DFT results

Calculations on the (101) surface of scheelite-type CaMoO₄ (14.2 Å film) with PBEsol yield a surface formation energy of 0.59 J m-2.
With PBEsol, we obtain for rhombohedral F6 Ge1 Sr1 [R3̄m, rhombohedral] an electron effective mass m* of 0.58 mₑ.
Calculations on the (010) surface of orthorhombic ZnGeN₂ [Pna2₁, orthorhombic] (16.0 Å film) with PBEsol yield an EA of 4.45 eV.
Calculations on the (010) surface of orthorhombic In1 S1 Te1 [Cmcm, orthorhombic] (13.8 Å film) with PBEsol yield a surface formation energy of 0.67 J m-2.
With PBEsol, we obtain for the (112̄0) surface of rhombohedral Co1 Pt1 [R3m, rhombohedral] (6.7 Å film) a WF of 4.93 eV.
Calculations on the (112̄0) surface of trigonal In2 Mg7 [P3̄1m, trigonal] (5.5 Å film) with PBEsol+D3(BJ) (remark: doubtful: the cells may differ in a second way, such as a distortion that only some of them made, so their differences needn't come from the stated change) yield a DOS near E_F (about ±0.2 eV) of 0.392 states/eV per atom.
Calculations on C substituting for N (next to 1 In and 3 Zn) in Zn3In2Ge3N8 [Cmm2] (1 in 16) with HSEsol yield a DOS near E_F (about ±0.4 eV) of 0.070 states/eV per atom.
With HSE06, we obtain for the Sr_In defect in monoclinic In₂Ge₂O₇ (1 in 6) (remark: doubtful: the cell's symmetry or starting geometry may have kept it from a lower structure) a calculated width of the largest electronic gap close to E_F of 2.360 eV, a calculated HOMO-LUMO energy gap ΔE_HL of 2.360 eV and a highest spin moment of any atom of 0.670 μ_B. In experiments on undoped In2Ge2O7 (C2/m), the band gap is 4.43 eV.
Calculations on the Ga_Rh defect in hexagonal N3 Rh1 Sr3 [P6₃/m, hexagonal] (1 in 4) with PET-OMat-S (machine-learned potential) yield an energy of substitution of -1.10 eV.
Calculations on the V_Al⁰ defect (next to 6 Al and 6 Ga) in rhombohedral ordered Ga₀.₄Al₀.₆ [R3̄m, rhombohedral] (65-atom cell) with PBEsol yield a DOS near E_F (about ±0.4 eV) of 0.382 states/eV per atom.
With SG4, we obtain for the Bi_P defect (site 2 of 2) in monoclinic ordered NbAs₀.₅P₀.₅ [C2, monoclinic] (1 in 9) (remark: doubtful: it includes the strain energy of another functional's geometry) an energy of substitution of 3.52 eV.
With HSE06, we obtain for the (110) surface of monoclinic Ba1 S4 Ti1 [C2/c, monoclinic] (12.7 Å film) (remark: doubtful: it includes the strain energy of another functional's geometry) a surface formation energy of 0.25 J m-2.
Calculations on orthorhombic ordered SrBiCuS₂Te₀.₅Se₀.₅ [Amm2, orthorhombic] with PBEsol yield a volume per atom of 24.5 Å³ per atom.
Calculations on rhombohedral S2 Sn1 [R3̄m, rhombohedral] with LDA (VWN) yield a calculated band gap E_g of 1.35 eV. Experiment gives S2 Sn1 (P-3m1) a band gap of 2.17 eV.
With BLYP, we obtain for the Cuᵢ⁰ defect in trigonal F6 Sr1 V1 Zn1 [P312, trigonal] (27-atom cell) a M_tot per cell of 8 μ_B and a highest spin moment of any atom of 2.576 μ_B.
Calculations on the Sn_Ga defect in chalcopyrite AgGaSe₂ (1 in 8) with PBEsol yield an energy of substitution of 1.22 eV.